Computed values

DFT (LDA) run on Sn4SbAs3S2Te8 (space group Cm) (remark: doubtful: it includes the strain energy of another functional's geometry) finished: formation energy per atom = -0.20 eV/atom
MS-B86bl run on Ca4FeO5 (space group I4/m) (remark: doubtful: it includes the strain energy of another functional's geometry) finished: formation energy per atom = -2.37 eV/atom